DFT results

Calculations on trisilver arsenate (Ag3AsO4) (P-3m1, #164) (permittivity: HSE06) with an optimally tuned hybrid (PBE-based, from HSE06's permittivity) yield a tuned SR EXX fraction of 36.6 % and a mean-square spread of the Wannier orbital chosen for optimal tuning of 1.15 Å².
With an optimally tuned hybrid (PBE-based), we obtain for CdAsP (Pna2_1, #33) a tuned SR EXX fraction of 24.1 % and a mean-square spread of the Wannier orbital chosen for optimal tuning of 3.88 Å².